Task: estimate the B1WC result for Cd2Hg2SSe3 [Amm2] (remark: doubtful: it includes the strain energy of another functional's geometry).
Answer: energy of mixing ΔE_mix (reference states: Cd4SSe3 and Hg4SSe3, both in space group Amm2) 6.136 meV atom⁻¹